First-principles data

rhombohedral YOF in R-3m, input structure in space group R-3m by DFT (PBEsol) -> energy relative to the P4/nmm structure -11.97 meV/atom
LaTe2 in P6_3/mmc by r2SCAN+D3(BJ) -> energy relative to the P4/nmm structure 401.5 meV/atom